Task: estimate the rVV10 result for SnNI in P4/nmm (at the lattice parameters of CeNI).
Answer: avg. NN distance r_NN 2.685 angstrom and average Sn-site bond length (4 nearest neighbors) 2.234 angstrom

Task: estimate the GGA-PBEsol result for TaPtIn in F-43m.
Answer: volume per atom 20 Å³/atom